DFT results

We ran DFT-PBE on In2Ga4PSb4As in Pm and found that its excess enthalpy over a mechanical mixture of Pm In2Ga4PAs5 and Pm In2Ga4PSb5 is 13.08 meV per atom.